First-principles data

With revPBE, we obtain for bismuthinite (bismuth(III) sulfide) (remark: it relaxed far from the starting structure) a highest vibrational frequency at Γ including longitudinal-transverse optical splitting of 296 cm^-1.
With HSE06, we obtain for zircon-type scandium orthophosphate a highest vibrational frequency at Γ including longitudinal-transverse optical splitting of 1223 cm^-1.
With RPBE, we obtain for palmierite-type barium orthovanadate a highest vibrational frequency at Γ including longitudinal-transverse optical splitting of 888 cm^-1.
With r²SCANh, we obtain for Ta4AlC3 MAX phase (remark: the same as without the splitting, since it is a metal in r²SCANh) a highest vibrational frequency at Γ including longitudinal-transverse optical splitting of 691 cm^-1.